Relaxed structures from a DFT study of Al on Zr's site near the interface of amorphous ZrO2 on amorphous Al2O3

They can include metastable forms and reference structures, such as a clean host or a free molecule. Learned potentials proposed many of the starting structures, and made any amorphous part.

A periodic cell (Al53O158Zr39, charge +3), relaxed in r2SCAN:
250
Lattice="11 0 0 0 11 0 0 0 23.5601" pbc="T T T"
O 0.708 4.43 0.088
Zr 10.977 6.468 0.135
Al 3.215 7.074 0.179
Zr 1.103 9.414 0.292
Zr 4.622 2.183 0.402
O 2.366 0.081 0.512
O 9.65 2.998 0.509
O 7.056 7.181 0.467
O 3.706 5.364 0.59
Zr 8.137 1.742 0.809
Zr 4.416 9.928 0.959
O 1.513 7.516 1.161
O 10.028 8.097 1.223
Zr 8.069 8.786 1.214
O 4.407 7.694 1.45
O 7.514 4.912 1.527
O 8.484 10.858 1.456
O 0.913 1.846 1.628
O 6.216 9.726 1.747
Zr 5.469 5.69 1.771
O 4.388 0.997 1.99
O 5.021 3.617 1.952
Zr 0.05 3.684 2.128
O 10.301 5.639 2.062
O 0.759 9.827 2.266
O 7.044 1.695 2.612
Zr 2.104 0.513 2.734
O 3.341 9.779 2.732
O 1.71 4.322 2.959
Zr 0.239 7.912 3.011
O 6.932 6.767 3.18
Zr 8.449 5.324 3.333
O 8.279 9.056 3.287
Zr 7.159 10.773 3.353
O 9.52 3.447 3.532
Zr 5.182 2.385 3.577
O 4.474 6.047 3.562
O 2.082 7.116 3.603
Zr 3.866 8.034 3.596
O 3.345 1.506 4.118
O 6.953 3.927 4.178
O 9.642 6.944 4.2
O 8.854 0.38 4.409
O 0.984 0.738 4.42
Zr 2.686 5.113 4.446
O 5.804 9.342 4.441
O 4.385 3.846 4.713
O 0.265 8.886 4.798
Zr 8.352 2.351 4.932
Zr 7.519 7.936 4.866
O 6.416 1.328 5.059
O 1.843 3.496 5.545
Zr 10.519 10.715 5.462
O 7.595 6.003 5.596
O 3.565 8.259 5.617
Zr 2.382 1.505 5.937
Zr 5.885 4.745 5.898
O 1.5 6.099 5.919
O 9.013 8.94 5.98
O 10.037 1.839 6.117
Zr 10.566 7.313 6.167
O 10.149 5.269 6.273
Zr 4.877 9.59 6.422
O 4.196 0.546 6.491
O 7.686 3.379 6.624
O 4.149 5.804 6.555
O 6.622 8.489 6.699
O 1.42 10.89 6.729
Zr 0.796 4.263 7.087
O 4.97 3.316 7.164
Zr 2.842 7.098 7.349
O 0.964 8.217 7.388
Zr 5.87 1.53 7.532
O 7.878 0.768 7.59
Zr 8.57 5.056 7.615
O 10.075 10.496 7.566
Zr 8.021 9.681 7.705
O 1.632 2.377 7.841
O 6.527 5.409 7.891
O 9.306 7.104 7.94
O 10.126 3.645 8.148
O 3.67 8.929 8.084
O 5.914 10.42 8.114
Zr 9.679 1.644 8.162
O 1.482 5.686 8.399
Zr 0.987 9.979 8.423
Zr 5.082 4.455 8.943
O 4.29 1.232 9.147
O 6.309 2.712 9.225
O 3.238 3.851 9.428
O 0.058 0.794 9.512
O 3.92 6.37 9.476
O 8.579 9.303 9.59
O 8.754 5.209 9.732
Zr 4.371 10.165 9.665
Zr 2.254 1.976 9.798
O 2.323 10.738 9.789
O 8.883 2.226 9.999
Zr 9.466 7.163 10.033
O 1.578 7.978 10.022
O 0.228 8.577 10.085
O 5.859 8.588 10.232
Zr 2.051 5.458 10.308
O 1.239 3.704 10.697
Al 9 3.804 10.852
O 5.806 0.012 10.963
Zr 5.498 2.01 10.973
O 5.394 4.25 11.047
O 10.875 6.193 11.134
Zr 4.634 7.3 11.156
Zr 7.369 9.685 11.235
Zr 10.185 0.981 11.393
O 3.579 9.033 11.369
O 3.591 1.897 11.508
O 8.412 7.776 11.605
O 8.247 0.429 11.926
O 1.182 1.483 11.862
Zr 1.502 9.004 11.901
O 10.129 2.97 11.994
O 2.991 6.27 12.056
O 8.047 4.405 12.195
O 6.157 6.568 12.303
O 10.882 10.148 12.294
Al 0.839 3.3 12.363
Al 6.36 4.792 12.366
Al 2.669 1.339 12.943
O 6.382 2.209 12.855
Al 10.742 6.286 12.919
Al 7.551 7.354 13.171
O 1.009 7.548 13.238
O 7.028 9.122 13.187
O 0.627 4.825 13.314
O 2.055 10.504 13.43
Al 8.063 1.434 13.471
O 2.138 2.958 13.611
O 9.061 6.29 13.676
O 4.165 0.695 13.811
O 9.849 0.93 13.761
Al 2.677 6.648 13.836
O 6.531 4.646 14.122
O 3.512 8.251 14.123
Al 0.243 10.778 14.076
Al 8.318 4.591 14.152
Al 5.558 1.609 14.327
O 8.615 2.881 14.439
Al 3.556 10.071 14.452
O 6.975 0.541 14.65
O 4.312 5.909 14.574
Al 6.832 9.773 14.831
Al 1.474 4.101 14.897
O 6.742 7.317 14.921
Al 10.168 2.168 15.131
O 0.798 1.213 15.155
Al 4.888 7.576 15.161
Al 5.282 4.651 15.329
O 1.928 5.839 15.295
O 5.162 9.535 15.419
O 10.727 9.69 15.375
O 5.125 2.845 15.543
O 10.789 3.841 15.564
O 8.163 9.198 15.836
O 8.383 5.227 15.983
O 3.015 10.784 15.981
Al 8.152 7.334 16.11
O 2.349 3.192 16.215
Al 2.155 1.333 16.256
O 9.941 7.105 16.364
O 9.507 1.208 16.463
Al 10.179 5.219 16.624
Al 0.028 8.481 16.647
Al 9.271 10.409 16.558
O 4.324 7.375 16.829
Al 2.191 6.252 17.023
O 5.779 4.892 17.068
Al 4.333 10.28 17.179
Al 5.426 2.429 17.303
O 1.59 7.932 17.325
O 5.197 0.761 17.424
O 7.173 2.835 17.516
Al 7.567 4.63 17.477
O 0.642 5.527 17.58
Al 8.404 1.613 17.748
O 7.341 7.153 17.704
O 10.319 9.688 17.81
O 7.966 10.925 17.836
O 2.453 1.525 17.968
Al 2.501 3.388 17.991
Al 5.596 7.616 18.004
O 9.514 4.35 18.118
O 3.138 5.196 18.095
O 5.544 9.344 18.212
O 2.969 10.04 18.408
O 4.339 3.166 18.591
Al 4.844 4.981 18.65
Al 2.1 8.629 18.883
Al 6.916 10.141 18.971
O 1.118 3.537 19.131
O 7.592 5.069 19.236
O 9.065 2 19.306
Al 0.086 5.054 19.262
O 5.312 6.568 19.372
Al 10.65 10.344 19.424
Al 2.648 0.466 19.47
Al 7.986 6.914 19.483
O 0.813 0.608 19.715
O 9.723 6.755 19.67
Al 8.778 3.763 19.776
O 7.659 8.755 19.79
O 0.644 8.953 19.846
O 3.025 7.871 20.147
O 1.092 6.209 20.208
O 6.67 0.37 20.282
Al 0.936 2.284 20.375
O 5.344 4.391 20.437
O 2.7 1.968 20.474
Al 3.952 3.169 20.574
Al 10.971 7.522 20.617
O 9.405 10.721 20.585
Al 8.229 1.221 20.729
O 10.234 4.146 20.72
O 3.701 10.579 20.774
Al 2.671 6.274 21.021
O 7.809 2.996 21.069
Al 5.668 6.026 21.204
O 7.259 6.845 21.236
O 2.98 4.491 21.332
Al 5.253 0.223 21.432
Al 3.949 8.782 21.387
Al 7.226 8.59 21.515
O 5.033 2.171 21.583
O 5.634 9.298 21.695
Al 6.344 3.403 21.854
O 4.29 6.905 21.934
O 0.419 2.333 22.078
O 10.978 8.044 22.318
Al 9.468 10.543 22.344
O 8.418 0.939 22.495
Al 10.326 3.768 22.537
O 6.275 5 22.647
O 1.928 6.3 22.666
O 8.367 9.209 22.702
O 9.374 5.402 22.877
O 3.095 8.842 23.05
Al 2.473 4.498 23.109
O 0.017 10.915 23.063
O 5.106 0.295 23.205
Al 1.279 1.466 23.447
O 2.754 2.722 23.405
Al 7.727 5.652 23.438
O 6.568 2.633 23.5

A periodic cell (Al53O158Zr39, net moment 1 μB), relaxed in r2SCAN:
250
Lattice="11 0 0 0 11 0 0 0 23.5601" pbc="T T T"
O 0.689 4.483 0.122
Zr 0.015 6.534 0.15
Al 3.273 7.11 0.076
Zr 4.612 2.257 0.439
Zr 1.099 9.442 0.374
O 9.59 3.072 0.506
O 3.719 5.384 0.541
O 2.305 0.127 0.559
O 7.061 7.204 0.558
Zr 8.107 1.767 0.812
Zr 4.469 9.966 1.012
O 10.088 8.252 1.053
Zr 8.038 8.874 1.068
O 1.652 7.522 1.266
O 4.368 7.755 1.401
O 8.571 10.906 1.407
O 7.44 4.947 1.628
O 0.832 1.902 1.651
O 6.295 9.782 1.748
Zr 5.362 5.777 1.872
O 4.33 1.07 1.995
O 5.006 3.663 2.01
Zr 10.982 3.765 2.135
O 10.241 5.829 2.113
O 0.786 9.759 2.387
O 6.956 1.609 2.582
O 3.353 9.86 2.694
Zr 2.099 0.575 2.753
O 1.619 4.247 3.036
Zr 10.679 7.966 3.05
O 8.48 8.892 3.117
Zr 2.984 7.922 3.239
O 3.941 6.139 3.363
O 6.616 6.632 3.426
Zr 7.379 10.755 3.41
Zr 8.291 5.288 3.456
Zr 5.183 2.393 3.621
O 9.486 3.538 3.56
O 1.305 6.955 3.886
O 3.315 1.566 4.132
O 9.05 0.624 4.202
O 6.949 3.857 4.276
O 0.996 0.683 4.446
O 9.433 6.912 4.389
Zr 2.615 5.001 4.549
O 6.082 9.548 4.482
O 4.387 3.945 4.681
Zr 7.494 7.908 4.883
O 10.985 8.883 4.936
Zr 8.367 2.414 5.005
O 6.488 1.38 5.129
O 3.436 8.424 5.141
Zr 10.43 10.742 5.514
O 1.854 3.395 5.646
O 7.638 5.888 5.653
O 8.556 9.517 5.693
Zr 5.802 4.873 5.938
Zr 2.316 1.374 5.962
Zr 10.931 7.121 6.105
O 10.121 1.83 6.203
O 1.673 5.946 6.194
Zr 4.788 9.444 6.156
O 10.315 5.119 6.295
O 4.142 0.424 6.355
O 4.223 6.013 6.474
O 6.505 8.263 6.658
O 8.007 3.276 6.806
O 1.297 10.803 6.773
O 5.085 3.312 7.14
Zr 0.887 4.139 7.27
Zr 5.759 1.413 7.459
O 1.113 8.111 7.476
O 7.763 0.761 7.622
Zr 8.622 5.133 7.563
Zr 7.823 9.657 7.59
O 9.915 10.434 7.567
Zr 2.9 6.96 7.708
O 9.451 7.209 7.7
O 1.664 2.268 7.899
O 6.566 5.343 7.857
O 3.772 8.783 7.981
O 5.839 10.328 7.953
Zr 9.486 1.721 8.108
O 10.185 3.689 8.376
Zr 0.698 9.899 8.476
O 1.623 5.506 8.597
O 4.133 1.057 8.991
Zr 5.341 4.286 9.027
O 6.288 2.429 9.254
O 10.832 0.806 9.502
O 3.47 3.634 9.47
O 4.282 6.102 9.482
O 8.419 9.222 9.477
O 8.61 5.464 9.601
Zr 4.315 10.088 9.553
Zr 2.299 1.869 9.812
O 2.164 10.538 9.786
O 8.82 2.756 9.856
Zr 9.482 7.338 9.93
O 0.1 8.617 10.065
O 5.814 8.553 10.203
O 2.415 7.413 10.321
Zr 2.478 5.252 10.429
O 1.37 3.624 10.691
O 5.813 10.96 10.791
Al 9.282 4.3 10.911
Zr 5.562 1.917 11.088
O 5.562 4.081 11.11
O 10.439 5.858 11.185
Zr 4.501 7.385 11.157
Zr 7.342 9.66 11.169
Zr 10.231 0.934 11.435
O 3.639 1.72 11.497
O 3.655 9.23 11.472
O 8.44 7.84 11.583
Zr 1.549 8.945 11.588
O 8.224 0.524 11.796
O 1.223 1.429 11.837
O 10.176 2.969 11.929
O 8.121 4.532 12.232
O 3.3 5.908 12.239
Al 0.879 3.26 12.339
O 6.14 6.617 12.283
O 10.907 10.14 12.263
Al 6.411 4.869 12.373
O 6.419 2.147 12.928
Al 10.746 6.244 12.89
Al 2.688 1.254 12.952
O 1.108 7.441 12.982
Al 7.574 7.384 13.125
O 7.055 9.163 13.157
O 0.663 4.788 13.293
O 2.072 10.473 13.423
Al 8.086 1.422 13.46
O 2.17 2.904 13.589
O 9.09 6.363 13.737
O 4.216 0.656 13.818
O 9.846 0.879 13.752
Al 2.743 6.574 13.821
Al 0.288 10.714 14.036
O 6.554 4.632 14.124
O 3.549 8.192 14.111
Al 8.347 4.61 14.154
Al 5.596 1.546 14.397
O 8.658 2.882 14.402
Al 3.561 10.027 14.424
O 7.035 0.5 14.679
O 4.348 5.875 14.7
Al 6.851 9.724 14.83
Al 1.493 4.085 14.869
O 6.759 7.361 14.9
O 0.813 1.19 15.126
Al 10.201 2.156 15.099
Al 4.901 7.551 15.182
O 1.923 5.841 15.271
Al 5.332 4.61 15.362
O 5.172 9.518 15.411
O 10.751 9.661 15.359
O 10.811 3.829 15.549
O 5.176 2.805 15.589
O 8.19 9.194 15.852
O 8.398 5.226 15.984
O 3.045 10.793 15.958
Al 8.18 7.319 16.085
Al 2.163 1.331 16.242
O 2.371 3.193 16.192
O 9.956 7.098 16.394
O 9.552 1.229 16.458
Al 9.284 10.43 16.549
Al 10.21 5.201 16.627
Al 0.034 8.479 16.656
O 4.3 7.392 16.848
Al 2.222 6.252 17.005
O 5.81 4.895 17.091
Al 4.324 10.299 17.18
O 1.599 7.932 17.322
Al 5.466 2.403 17.355
O 5.272 0.729 17.477
O 7.208 2.857 17.544
Al 7.603 4.673 17.517
O 0.681 5.513 17.561
O 7.331 7.146 17.675
Al 8.47 1.663 17.75
O 10.344 9.721 17.797
O 8.002 10.979 17.828
O 2.455 1.536 17.949
Al 2.498 3.382 17.98
Al 5.591 7.621 18.003
O 9.539 4.374 18.119
O 3.158 5.182 18.088
O 5.523 9.344 18.194
O 2.955 10.063 18.396
O 4.364 3.162 18.609
Al 4.864 4.981 18.661
Al 2.106 8.65 18.869
Al 6.865 10.23 18.9
O 1.12 3.535 19.143
Al 0.105 5.042 19.229
O 9.099 2.05 19.321
O 7.57 5.111 19.264
O 5.282 6.588 19.371
Al 10.661 10.37 19.418
Al 2.652 0.492 19.454
Al 7.976 6.947 19.461
O 0.823 0.619 19.744
O 9.706 6.837 19.662
O 7.632 8.833 19.698
Al 8.771 3.83 19.778
O 0.648 8.973 19.829
O 1.093 6.226 20.174
O 3.017 7.907 20.159
O 6.662 0.411 20.28
Al 0.954 2.291 20.39
O 2.707 1.983 20.485
O 5.306 4.431 20.467
Al 3.937 3.198 20.585
Al 10.979 7.541 20.598
O 9.415 10.77 20.571
Al 8.227 1.264 20.714
O 10.212 4.23 20.742
O 3.717 10.62 20.763
Al 2.663 6.297 21
O 7.794 3.027 21.054
Al 5.689 6.074 21.192
O 7.236 6.948 21.186
O 2.94 4.511 21.337
Al 7.213 8.685 21.407
Al 3.93 8.863 21.38
Al 5.239 0.281 21.451
O 5.031 2.215 21.595
O 5.627 9.352 21.718
Al 6.34 3.455 21.849
O 4.289 6.94 21.937
O 0.398 2.385 22.092
O 0.035 8.053 22.3
Al 9.487 10.605 22.324
O 8.42 0.988 22.485
Al 10.303 3.832 22.543
O 6.347 5.06 22.615
O 8.371 9.262 22.6
O 1.923 6.334 22.656
O 9.375 5.481 22.952
O 3.078 8.905 23.036
Al 2.457 4.527 23.11
O 0.025 10.934 23.074
O 5.09 0.358 23.23
O 2.725 2.755 23.433
Al 1.239 1.505 23.478
O 6.559 2.696 23.505
Al 7.719 5.667 23.555

A periodic cell (Al53O158Zr39, net moment 1 μB), relaxed in r2SCAN:
250
Lattice="11 0 0 0 11 0 0 0 23.5601" pbc="T T T"
O 0.701 4.44 0.084
Zr 10.964 6.477 0.133
Al 3.21 7.082 0.161
Zr 1.094 9.423 0.287
Zr 4.631 2.209 0.412
O 7.034 7.2 0.425
O 2.354 0.088 0.497
O 9.652 2.999 0.506
O 3.692 5.378 0.586
Zr 8.132 1.74 0.804
Zr 4.409 9.937 0.948
O 1.496 7.528 1.149
O 10.006 8.095 1.221
Zr 8.036 8.77 1.23
O 4.396 7.71 1.429
O 8.473 10.861 1.446
O 7.506 4.923 1.519
O 0.911 1.858 1.626
Zr 5.472 5.717 1.77
O 6.199 9.737 1.751
O 5.016 3.638 1.948
O 4.344 1.018 1.983
Zr 0.04 3.699 2.137
O 10.3 5.646 2.058
O 0.744 9.836 2.254
O 6.999 1.694 2.566
Zr 2.104 0.525 2.734
O 3.324 9.785 2.711
O 1.709 4.329 2.955
Zr 0.224 7.922 3.01
O 6.949 6.786 3.146
Zr 8.414 5.336 3.341
O 8.277 9.084 3.291
Zr 7.157 10.796 3.356
O 9.518 3.452 3.54
O 4.475 6.079 3.55
Zr 5.164 2.41 3.588
O 2.06 7.117 3.59
Zr 3.831 8.035 3.59
O 3.329 1.498 4.126
O 6.953 3.917 4.188
O 9.636 6.953 4.191
O 8.849 0.415 4.405
O 0.968 0.73 4.412
O 5.791 9.353 4.432
Zr 2.696 5.108 4.455
O 4.379 3.854 4.721
Zr 7.505 7.942 4.847
O 0.255 8.901 4.794
O 6.407 1.33 5.025
Zr 8.344 2.375 4.959
O 1.814 3.487 5.522
Zr 10.503 10.729 5.477
O 7.59 6.018 5.585
O 3.515 8.303 5.6
Zr 2.346 1.491 5.949
Zr 5.879 4.759 5.909
O 1.501 6.104 5.914
O 8.997 8.957 5.968
O 10.048 1.848 6.128
Zr 10.555 7.329 6.162
O 10.153 5.299 6.282
Zr 4.856 9.586 6.412
O 4.169 0.541 6.49
O 4.158 5.855 6.498
O 7.729 3.395 6.653
O 6.599 8.489 6.681
O 1.356 10.902 6.756
Zr 0.798 4.26 7.075
O 4.987 3.33 7.187
Zr 2.827 7.097 7.362
O 0.961 8.21 7.403
O 7.827 0.796 7.551
Zr 5.814 1.516 7.566
Zr 8.584 5.088 7.643
O 10.009 10.519 7.586
Zr 7.969 9.707 7.684
O 1.687 2.403 7.838
O 6.536 5.403 7.9
O 9.314 7.14 7.936
O 10.143 3.662 8.148
O 3.717 8.886 8.083
O 5.889 10.411 8.12
Zr 9.626 1.684 8.166
O 1.604 5.609 8.375
Zr 0.863 9.957 8.482
Zr 5.146 4.418 8.99
O 4.219 1.165 9.155
O 6.283 2.632 9.259
O 0.059 0.861 9.49
O 3.31 3.788 9.505
O 4.08 6.273 9.525
O 8.463 9.342 9.563
O 8.772 5.239 9.734
Zr 4.339 10.121 9.684
Zr 2.233 1.968 9.805
O 2.252 10.619 9.861
O 8.875 2.256 10.006
Zr 9.533 7.279 10.028
O 1.979 7.666 10.089
O 0.049 8.767 10.065
Zr 2.151 5.442 10.321
O 5.841 8.583 10.255
O 1.223 3.708 10.672
Al 9.03 3.838 10.852
Zr 5.47 1.987 11.018
O 5.77 10.994 10.982
O 5.458 4.194 11.092
O 10.867 6.222 11.126
Zr 4.644 7.282 11.196
Zr 7.348 9.694 11.245
Zr 10.177 0.986 11.387
O 3.6 9.029 11.438
O 3.565 1.856 11.521
O 8.429 7.818 11.608
Zr 1.467 9 11.688
O 1.169 1.486 11.849
O 8.231 0.442 11.925
O 10.132 2.967 12.007
O 3.101 6.141 12.114
O 8.088 4.42 12.219
Al 0.843 3.309 12.344
O 6.195 6.563 12.313
O 10.869 10.16 12.281
Al 6.4 4.789 12.393
O 6.384 2.195 12.883
Al 10.782 6.311 12.899
Al 2.643 1.307 12.954
Al 7.588 7.364 13.171
O 1.077 7.557 13.157
O 7.032 9.123 13.205
O 0.644 4.836 13.294
O 2.056 10.497 13.4
Al 8.068 1.429 13.482
O 2.131 2.948 13.597
O 9.096 6.311 13.682
O 4.17 0.687 13.816
O 9.845 0.911 13.767
Al 2.69 6.655 13.825
Al 0.258 10.746 14.043
O 6.567 4.645 14.142
O 3.545 8.232 14.144
Al 8.357 4.593 14.162
Al 5.561 1.589 14.354
O 8.625 2.874 14.45
Al 3.542 10.053 14.431
O 4.34 5.899 14.614
O 6.987 0.529 14.666
Al 1.483 4.101 14.88
O 6.764 7.319 14.93
Al 6.839 9.762 14.85
O 0.809 1.194 15.139
Al 10.188 2.155 15.121
Al 4.904 7.564 15.182
Al 5.316 4.646 15.347
O 1.934 5.844 15.282
O 5.173 9.527 15.432
O 10.739 9.675 15.366
O 10.8 3.834 15.542
O 5.146 2.843 15.553
O 8.178 9.198 15.851
O 8.401 5.229 15.99
O 3.018 10.773 15.965
Al 8.167 7.326 16.123
O 2.359 3.188 16.197
Al 2.16 1.321 16.252
O 9.953 7.101 16.376
O 9.526 1.205 16.467
Al 10.199 5.195 16.632
Al 0.043 8.473 16.643
Al 9.292 10.407 16.562
O 4.332 7.375 16.848
Al 2.203 6.237 17.018
O 5.811 4.893 17.079
Al 4.338 10.285 17.171
Al 5.445 2.408 17.31
O 1.603 7.923 17.317
O 5.245 0.741 17.391
O 7.192 2.829 17.524
Al 7.606 4.631 17.506
O 0.663 5.511 17.57
O 7.342 7.162 17.711
Al 8.428 1.613 17.755
O 10.349 9.691 17.806
O 8.002 10.919 17.861
O 2.45 1.519 17.955
Al 2.507 3.365 17.979
Al 5.6 7.619 18.02
O 9.536 4.333 18.108
O 3.158 5.18 18.087
O 5.543 9.346 18.221
O 2.969 10.039 18.395
O 4.357 3.151 18.586
Al 4.868 4.969 18.653
Al 2.107 8.633 18.87
Al 6.917 10.143 18.974
O 1.134 3.522 19.134
Al 0.1 5.018 19.237
O 9.078 2.004 19.316
O 7.57 5.069 19.251
O 5.303 6.569 19.381
Al 10.659 10.339 19.431
Al 2.654 0.463 19.453
Al 7.966 6.894 19.496
O 0.82 0.592 19.739
O 9.702 6.781 19.67
Al 8.773 3.786 19.766
O 7.626 8.75 19.809
O 0.65 8.942 19.84
O 3.017 7.868 20.143
O 1.082 6.197 20.194
O 6.666 0.373 20.288
Al 0.957 2.271 20.372
O 5.314 4.391 20.445
O 2.711 1.953 20.477
Al 3.938 3.17 20.578
Al 10.964 7.513 20.604
O 9.401 10.71 20.583
Al 8.23 1.226 20.725
O 10.228 4.157 20.72
O 3.713 10.57 20.771
Al 2.659 6.271 21.012
O 7.803 3 21.059
Al 5.657 6.024 21.2
O 7.25 6.834 21.246
O 2.955 4.488 21.337
Al 5.244 0.228 21.439
Al 3.943 8.794 21.376
Al 7.211 8.576 21.54
O 5.029 2.174 21.582
O 5.625 9.295 21.733
Al 6.338 3.405 21.842
O 4.277 6.906 21.931
O 0.424 2.341 22.075
O 10.962 8.046 22.307
Al 9.455 10.537 22.343
O 8.421 0.944 22.485
Al 10.322 3.773 22.532
O 6.259 4.997 22.644
O 1.916 6.311 22.656
O 8.356 9.212 22.713
O 9.361 5.405 22.878
O 3.079 8.849 23.037
Al 2.465 4.508 23.11
O 0.004 10.918 23.059
O 5.112 0.315 23.214
Al 1.281 1.48 23.447
O 2.755 2.733 23.41
Al 7.708 5.669 23.427
O 6.575 2.638 23.484
